Simulation summary

At the r2SCAN meta-GGA level, iridium impurity atoms dissolved in cubic zirconium nitride (ZrN) in Fm3̄m (chemical potentials bounded by the elemental phases or spontaneous vacancy formation, competing compounds not considered) (remark: not checked against measurements) shows an equilibrium Ea for interstitial diffusion from the ground-state site, Zr-rich of 6.86 eV and an equilibrium Ea for interstitial diffusion from the ground-state site, N-rich of 6.81 eV.